Simulation summary

1. SnSi2O6 [C222], +1.5% biaxial strain in the (001) plane: DFT (PBEsol) strain-induced change in total energy 1.915 meV per atom, average in-plane normal stress (+ tensile, − compressive) 1.310 GPa
2. CuAl3 [R-3m], +0.5% biaxial strain in the (11-20) plane: PET-OMat-S (machine-learned potential) strain-induced change in total energy 0.244 meV per atom, average in-plane normal stress (+ tensile, − compressive) 0.556 GPa
3. ZnCdSSe [Pm], +2% uniaxial strain along [010]: PET-OMAD-S+D3(BJ) (machine-learned potential) strain-induced change in total energy 1.702 meV per atom, σ (uniaxial, tension positive) 1.206 GPa
4. K2CoI4 [No. 11], -0.8% equibiaxial strain in (001): SevenNet-l3i5 (machine-learned potential) strain-induced change in total energy 0.182 meV per atom, average in-plane normal stress (+ tensile, − compressive) -0.084 GPa